First-principles data

We ran DFT (PBEsol) on rhombohedral KNbO3 (uniaxial [1-100] strain of +0.5%) (remark: doubtful: the cells may differ in a second way, such as a distortion that only some of them made, so their differences needn't come from the stated change) and found that its strain energy E_s is 0.022 meV/atom and its uniaxial stress σ (positive in tension) is 0.253 GPa.
We ran GFN1-xTB (tight binding) on TiSi3C4 (P3m1, #156) (uniaxial [1-100] strain of +2.4%) and found that its strain energy E_s is 5.909 meV/atom and its uniaxial stress σ (positive in tension) is 6.976 GPa.
When gamma-GaSe (R3m, #160) (uniaxial [11-20] strain of +1.6%, laterally clamped) is calculated with rVV10, the strain energy E_s is 1.713 meV/atom and the uniaxial stress σ (positive in tension) is 1.314 GPa.
We ran r2SCAN meta-GGA on β-cristobalite-type GeO2 (I-42d, #122) (uniaxial [001] strain of +2.4%, laterally clamped) and found that its strain energy E_s is 1.036 meV/atom and its uniaxial stress σ (positive in tension) is 1.286 GPa.
When ordered HgS0.5Te0.5 (P-4m2, #115) (under biaxial strain of +3% in the (001) plane) is calculated with r2SCAN+rVV10, the strain energy E_s is 5.775 meV/atom and the mean in-plane stress (negative in compression) is 0.995 GPa.
We ran r2SCAN meta-GGA on In2GaP2As (I-4m2, #119) (under biaxial strain of +3% in the (001) plane) and found that its strain energy E_s is 12.97 meV/atom and its mean in-plane stress (negative in compression) is 2.755 GPa.
We ran DFT (PBEsol) on GeSi5 (I-4m2, #119) (uniaxial [001] strain of -1.6%) and found that its strain energy E_s is 1.883 meV/atom and its uniaxial stress σ (positive in tension) is -1.819 GPa.
When cubic SnO2 (Pa-3, #205) (sheared by +1.5% between the [110] and [001] axes) is calculated with DFT-LDA, the strain energy E_s is 0.914 meV/atom and the τ_shear is 1.757 GPa.